Computed values

| crystal | symmetry | case | theory | remark | result |
|---|---|---|---|---|---|
| diamond cubic Si | Fd-3m, #227 | complex of substitutional boron and substitutional platinum, total spin moment of 0 μB in the +1 charge state and 1 μB in the 0 charge state | r²SCAN | such barriers missed their lab check, and real ones can be far lower | Marcus activation energy for electron capture by the defect in charge state +1 1.25 eV; classical hole trapping barrier from configuration-coordinate potential energy curves, defect charge 0 before capture 0.05 eV; activation barrier for capture of a hole at charge 0, Marcus model 0.03 eV |
| bixbyite In2O3 | Ia-3 | Mg on In's site, on the In site with 6 O neighbours at a mean 2.19 Å, net spin 1 μB at charge 0 and 0 μB at charge -1, in a metastable form at charge -1 | HSE06 | the same atoms are lower as another defect; from an extrapolated curve; such barriers missed their lab check, and real ones can be far lower | Marcus activation energy for electron capture by the defect in charge state 0 0.10 eV |
| 4H-SiC | - | complex of a carbon-on-silicon antisite and a chlorine-on-carbon substitution, at the hexagonal C site and the quasi-cubic Si site, total magnetic moment 1 μB (charge +2) and 0 μB (charge +1), metastable state of charge +2 | HSE06 | other motions may carry the capture; such barriers missed their lab check, and real ones can be far lower | Marcus activation energy for electron capture by the defect in charge state +2 0.18 eV |
| monoclinic ZrO2 | P21/c | Ti on Zr's site, net spin 0 μB at charge 0 and 1 μB at charge -1 | r²SCAN | the host also self-traps holes; from an extrapolated curve; such barriers missed their lab check, and real ones can be far lower | activation barrier for capture of a hole at charge -1, Marcus model 1.83 eV |